CdCu2SiS4 in No. 111, temperature: 600, bands: hse06, doping: 21 by Boltzmann transport at a constant relaxation time (r2SCAN's bands fitted to HSE06's, with spin-orbit coupling) => peak power factor with electrons at 600 K for 10 fs 11.8 μW/(cm K²), peak power factor with electrons at 600 K for 10 fs along the best axis 12.1 μW/(cm K²), ratio of the best axis's peak power factor with electrons at 600 K to the worst axis's at that doping 1.1, Seebeck coefficient with 10²¹ holes per cm³ at 600 K from the bands alone 107 μV/K, conductivity mass with 10²¹ holes per cm³ at 600 K 1.54 mₑ, complexity factor with 10²¹ holes per cm³ at 600 K 1.4
AlInZnGeN4 in No. 82, temperature: 600, bands: hse06, doping: 21 by Boltzmann transport at a constant relaxation time (r2SCAN's bands fitted to HSE06's, with spin-orbit coupling) => peak power factor with electrons at 600 K for 10 fs 5.3 μW/(cm K²), peak power factor with electrons at 600 K for 10 fs along the best axis 5.3 μW/(cm K²), ratio of the best axis's peak power factor with electrons at 600 K to the worst axis's at that doping 1.0, Seebeck coefficient with 10²¹ holes per cm³ at 600 K from the bands alone 171 μV/K, conductivity mass with 10²¹ holes per cm³ at 600 K 1.44 mₑ, complexity factor with 10²¹ holes per cm³ at 600 K 4.2